Simulation summary

When an excess Hf atom in non-crystalline Hf₄₁Si₁₁N₄₈ (relaxed from the largest voids, site-averaged) is calculated with RPBE on r²SCAN geometries (remark: the same calculation in r2SCAN missed its lab check; a learned potential made the glass; some hops don't start from their lowest state; single hops understate the barrier to diffusion), the single-hop diffusion barrier, easiest hop is 1.10 eV and the solution energy at the easiest hop's saddle against bulk Hf is 1.47 eV. When an excess Sn atom in non-crystalline W₃₉Si₂₃N₃₈ (relaxed from the largest voids, site-averaged) is calculated with r2SCAN (remark: this method missed its lab check; a learned potential made the glass; other atoms move most in some hops; the glass settled further at some sites; single hops understate the barrier to diffusion), the single-hop diffusion barrier, easiest hop is 2.61 eV.